{"compound": "bare GaN(10-10)", "system": "ordered monolayer of the carboxylic acid C13H10O2 (R-COOH → RCOO* + H*, R = biphenyl-4-yl, H* on a surface anion), 2.43 molecules per nm², 2 per cell", "method": "rev-vdW-DF2", "mean number of bonds to the surface [per molecule]": 2, "mean bond length from the molecule's O to the surface's Ga [Å]": 1.99}
{"compound": "bare RuAl(110)", "system": "ordered monolayer of the phosphonic acid C6H7O3P (R-PO(OH)2 → RPO3* + H2, R = phenyl), 3.99 molecules per nm², 2 per cell", "method": "rev-vdW-DF2", "remark": "r2SCAN+rVV10's magnetism here may be an artefact", "mean number of bonds to the surface [per molecule]": 4, "mean bond length from the molecule's O to the surface's Al [Å]": 1.86, "mean bond length from the molecule's O to the surface's Ru [Å]": 2.31}